Crystal & Space group & Case & Method & Remark & Work function [eV] \\
\hline
Ni$_7$In$_3$ (100) surface & C2/m, #12 & 13.0 Å film & DFT (PBEsol) & - & 4.4 \\
Pd3NiZn2 & Cmmm & (010) surface, 19.0 Å film & DFT (r2SCAN) & doubtful & 4.6 \\